Calculated properties

Compound	System	Theory	Remark	Result
polar Pca2₁ phase of Hf₀.₂₅Zr₀.₇₅O₂ with 3.12 cat.% Ce	unstressed, a single quasi-random Zr₂₄Hf₇CeO₆₄ supercell, uniform P reversal in which polar and spacer layers trade places	DFT-PBEsol	not checked against measurements	energy of the reversed state relative to the start, with the dopants left in place -0.9 meV per formula unit; spontaneous polarization (half the charge switched along c) 53.1 μC/cm²
low-density amorphous structure of InGaZnO₄ at 5.53 grams per cubic centimetre	Zn atom (bonded to 4 O; 3.29 Å from the defect) at an O vacancy holding two H (charge +2; as one H on metal and a hydroxyl; the missing O was bonded to 1 Ga and 2 Zn; nearest metals Ga at 2.1 Å, Zn at 2.2 Å, Zn at 2.5 Å, Zn at 3.3 Å and Ga at 3.9 Å)	LAK on r2SCAN geometries	such values missed their lab check; a learned potential made the glass	quadrupole coupling C_Q of ⁶⁷Zn 29.8 MHz
hexagonal close-packed Mg	-	DFT-r2SCAN	not checked against measurements	Fermi surface area summed over both spins 29.2 Å⁻²; mean Fermi velocity 11.7 ×10⁵ m/s; density of states at the Fermi level 0.377 states/(eV atom)
bare NiSi (010) substrate (Pnma axes, b < a, c)	N atom (bonded to 2 H and C) of intact adsorbed aniline, surface coverage 0.89 nm⁻²	r2SCAN+rVV10	the thin slab distorts; the surface is metastable, as it has a lower form	shortest bond length N-H 1.01 Å; longest bond length N-H 1.02 Å; bond length N-C 1.33 Å; height above the adsorbate-free surface's top heavy atom 2.5 Å
polar orthorhombic HfO₂ (space group Pca2₁)	pinned to the (101) surface mesh of the polar phase at +1% biaxial strain, own lowest-energy film orientation	DFT-r2SCAN	not checked against measurements	energy relative to the polar Pca21 film -0.4 meV per formula unit
Me-amd* + CH₃CH₂OH* → HMe-amd* + CH₃CH₂O* on the Cu(111) surface	HMe-amd: N,N'-dimethylacetamidine, Me-amd: N,N'-dimethylacetamidinate	rev-vdW-DF2	-	O-H distance in the transition state (breaking bond) 1.19 Å; N-H distance in the transition state (forming bond) 1.29 Å; magnitude of the transition state's imaginary frequency (rigid slab) 582 cm-1; net Bader charge on the adsorbate in the transition state -0.56 e; zero-point correction to the forward barrier -0.09 eV
O_i in the W(110)-electrode/amorphous HfO₂/W(110)-electrode stack with 6.2 nm⁻² of excess O	embedded 3.4 Å in the electrode at interface 1, 8.8×10¹³ cm⁻²	DFT-r2SCAN	one site in one model; includes a wider rearrangement of the stack; only its sign was checked against measurements	shift of the electron barrier (positive if the effective work function rises) -0.03 eV
HNMe2 adsorbed on bare GaN(10-10)	undissociated, 1.01 molecules/nm²	rev-vdW-DF2//r2SCAN+rVV10	not checked against measurements	adsorption energy (negative if bound) -1.83 eV